Simulation summary

## ZrTaSeTe3 [P3m1], +1% biaxial strain in the (0001) plane
DFT-LDA results
density of electronic states g(E) within roughly 0.2 eV on either side of the Fermi level: 0.535 states/eV per atom
energy difference ΔE with respect to the unstrained lattice: 1.761 meV/atom
average in-plane stress (tensile positive): 1.049 GPa

## HgCuSe2 [P3m1, trigonal]
DFT (PBEsol) results
B_0: 62 GPa

## Li2RbPS4 [I-42m, tetragonal]
DFT (PBEsol) results
effective mass of electrons: 0.60 m_e

## NaGeP [R3m, rhombohedral]
DFT (PBEsol) results
effective mass of electrons: 0.27 m_e

## ordered YSe0.75S0.25 [Pm-3m, cubic]
PET-OMAD-S (machine-learned potential) results
G_VRH: 30.17 GPa
Hill Young's modulus E_H: 80.79 GPa
elastic stiffness constant C11: 217.1 GPa
elastic stiffness constant C12: 16.65 GPa
elastic stiffness constant C44: 9.34 GPa
Poisson's ratio (Voigt–Reuss–Hill average): 0.339

## wurtzite-derived Mg2SbN3 [Cmc21]
r2SCAN meta-GGA results
calculated E_gap: 2.0 eV

## CsK2I3 [P-3m1, trigonal]
r2SCAN meta-GGA results
lowest q = 0 optical phonon frequency ν_opt (minus sign if imaginary): 38.38 1/cm

## Zn3Ag [P-6m2]
r2SCAN meta-GGA results
resistivity ρ at 300 K: 7 μΩ cm

## TiPd2Cd [P4/mmm, tetragonal], fixed TiPd2In cell
r2SCAN+D3(BJ)-ATM results
density of electronic states g(E) within roughly 0.2 eV on either side of the Fermi level: 0.856 states/eV per atom
mean Fermi velocity ⟨v_F⟩: 3.168 10⁵ m/s

## ordered LaIn0.75Ga0.25 [R-3m, rhombohedral]
r2SCAN meta-GGA results
formation enthalpy: -0.6 eV/atom

## HgO [Pm-3n, cubic], fixed CdO cell
HSE06 hybrid DFT results
remark: doubtful: the k-mesh, or the interpolation on it, may be too coarse
calculated lowest direct bandgap: 0.159 eV

## Hf2Mo [Cmcm, orthorhombic], uniaxial strain ε = +1% along [010]
v2-sregTM results
calculated E_gap: 0.0 eV

## CuAgCoBr4 [I-4, tetragonal], uniaxial strain ε = -1.5% along [110]
HSE06 hybrid DFT results
net magnetic moment μ: 0.4 Bohr magnetons per atom

## LiVF6 [Fm-3m, cubic]
r2SCAN meta-GGA results
remark: without LO-TO splitting
top zone-centre optical mode: 695 1/cm

## YNiB2 [Amm2, orthorhombic]
DFT (PBEsol) results
lowest q = 0 optical phonon frequency ν_opt (minus sign if imaginary): 146.4 1/cm

## LiFeF6 [R-3, rhombohedral], +5.4% [0001]/[11-20] shear strain
PBEsol+SOC results
highest spin magnetic moment among all atomic sites: 2.255 μ_B
max. abs. orbital moment on a single atom: 0.008 μ_B

## H2InI5 [P1, triclinic]
rVV10 results
orientationally averaged effective hole mass (harmonic average): 0.664 m_e
G_VRH: 5.63 GPa
Hill Young's modulus E_H: 14.22 GPa
Poisson's ratio (Voigt–Reuss–Hill average): 0.262

## NbIrCo2 [P4/mmm, tetragonal]
HSE06 hybrid DFT results
density of electronic states g(E) within roughly 0.2 eV on either side of the Fermi level: 0.310 states/eV per atom
mean Fermi velocity ⟨v_F⟩: 5.366 10⁵ m/s
G_VRH: 178.8 GPa
Hill Young's modulus E_H: 445.3 GPa
elastic stiffness constant C11: 487.6 GPa
elastic stiffness constant C12: 232.9 GPa

## PbTa2O6 [C2/m, monoclinic]
r2SCAN meta-GGA results
G_VRH: 48.95 GPa
Hill Young's modulus E_H: 126.7 GPa
Poisson's ratio (Voigt–Reuss–Hill average): 0.294
polycrystalline longitudinal elastic wave velocity v_l: 4.509 km s⁻¹
polycrystalline transverse sound velocity: 2.435 km s⁻¹

## La2Rh4ZnGe3 [P-4m2]
optB88-vdW results
remark: doubtful: it includes the strain energy of another functional's geometry
formation enthalpy: -0.8 eV/atom

## Rb2BeCdAs2 [P-4m2, tetragonal]
PBEsol+SOC results
remark: doubtful: the gap is so narrow that the bands may be inverted
effective mass of electrons: 0.07 m_e

## LaYIr4 [F-43m, cubic]
SevenNet-0 (machine-learned potential) results
B_0: 179 GPa

## Co7In [Fm-3m]
HSE06 hybrid DFT results
remark: doubtful: the cell isn't fully relaxed
density of electronic states g(E) within roughly 0.2 eV on either side of the Fermi level: 0.572 states/eV per atom
spin polarization near E_F: -60.77 %
elastic stiffness constant C11: 81.41 GPa
elastic stiffness constant C12: 93.81 GPa
elastic stiffness constant C44: -13.41 GPa
highest spin magnetic moment among all atomic sites: 1.994 μ_B

## CsLaS2O8 [P-3m1]
EV93 results
remark: doubtful
orientationally averaged effective hole mass (harmonic average): 3.034 m_e

## Na2MoOBr5 [I4mm]
HSE06 hybrid DFT results
remark: not the ground state
net magnetic moment μ: 0.1 Bohr magnetons per atom

## spinel Ge3N4, uniaxial strain ε = +2% along [001]
DFT (PBEsol) results
calculated lowest direct bandgap: 1.959 eV

## ordered In0.75Ga0.25As0.5P0.5 [Pmm2, orthorhombic]
DFT (PBEsol) results
remark: without LO-TO splitting
top zone-centre optical mode: 329 1/cm

## Mg4Sn3GeP8 [P1]
r2SCAN meta-GGA results
calculated lowest direct bandgap: 1.899 eV

## ordered Na0.5Li0.5InSe2 [I-4, tetragonal]
TASK results
orientationally averaged effective hole mass (harmonic average): 0.754 m_e

## Mg2Pt5Cu [I4/mmm, tetragonal]
DFT (PBEsol) results
B_0: 197 GPa

## Ca6SnO8 [Fm-3m, cubic]
rigid-ion Morse (force field) results
volume per atom: 14 Å³/atom

## WO3 [Pbcm], -1.5% uniaxial strain along [100]
DFT (PBEsol) results
remark: without LO-TO splitting
top zone-centre optical mode: 1038 1/cm